{"formula": "trigonal SnSi4C5", "sg": "P3m1", "case": "uniaxial ε_[1-100] = -3%, ε⊥ = 0", "xc": "GFN1-xTB (tight binding)", "remark": "doubtful", "CBM effective mass [m_0]": 0.68}
{"formula": "orthorhombic CdZnSSe", "sg": "Pmm2", "case": "uniaxial ε_[010] = +3.6%, ε⊥ = 0", "xc": "PBEsol", "CBM effective mass [m_0]": 0.09}
{"formula": "strontium acetylide-II", "case": "-3% axial strain in the [001] direction", "xc": "rSCAN", "CBM effective mass [m_0]": 0.51}
{"formula": "zinc-blende boron monoarsenide", "case": "[110]–[001] shear strain: +3.38%", "xc": "r2SCAN", "CBM effective mass [m_0]": 0.30}
{"formula": "orthorhombic Mg4S2SeTe", "sg": "Cmmm", "xc": "PBE", "CBM effective mass [m_0]": 0.26}
{"formula": "orthorhombic iodine(III) fluoride (IF3)", "sg": "Cmc2_1", "xc": "LDA", "remark": "doubtful", "CBM effective mass [m_0]": 2.18}
{"formula": "orthorhombic Cd4Se2STe", "sg": "Pmm2", "case": "uniaxial ε_[100] = +3%, ε⊥ = 0", "xc": "r²SCAN+D3(BJ)", "CBM effective mass [m_0]": 0.10}
{"formula": "orthorhombic tridymite (SiO2)", "sg": "C2221", "case": "+2% biaxial strain in the (001) plane", "xc": "SCAN", "CBM effective mass [m_0]": 0.55, "observed": "SiO2 (amorphous): electron mass 0.5 m_e (film, tunnelling effective mass, thermally grown thin oxide, Fowler-Nordheim tunnelling)"}
{"formula": "monoclinic NaInI2O6", "sg": "Pc", "xc": "PBE+rVV10L", "remark": "doubtful: the cell's symmetry or starting geometry may have kept it from a lower structure", "CBM effective mass [m_0]": 1.11}
{"formula": "orthorhombic Pb2ZrSnO6 (lead zirconium tin oxide)", "sg": "Pmm2", "case": "+0.75% axial strain in the [100] direction", "xc": "r2SCAN", "CBM effective mass [m_0]": 0.35}
{"formula": "Hf3ZrS4Se4", "sg": "P3m1", "xc": "PBE+D3(BJ)", "CBM effective mass [m_0]": 0.50}
{"formula": "rhombohedral silver sulfobromide (Ag3SBr)", "sg": "R32", "xc": "r2SCAN", "CBM effective mass [m_0]": 0.21}
{"formula": "orthorhombic GaAlN2 (gallium aluminum nitride)", "sg": "Pmc2_1", "case": "-2% axial strain in the [010] direction", "xc": "PBEsol", "CBM effective mass [m_0]": 0.25}
{"formula": "tetragonal anhydrous magnesium chloride (MgCl2)", "sg": "P4_2/mnm", "case": "(001) plane strained biaxially by +2%, remaining dimensions unchanged", "xc": "PBEsol", "CBM effective mass [m_0]": 0.37}
{"formula": "monoclinic Sc2MgCdIn2O8", "sg": "Pm", "xc": "PBEsol", "CBM effective mass [m_0]": 0.35}
{"formula": "rhombohedral CrGaO3 (chromium gallium oxide)", "sg": "R32", "case": "+2.25% biaxial strain parallel to (0001)", "xc": "PBE", "CBM effective mass [m_0]": 2.90}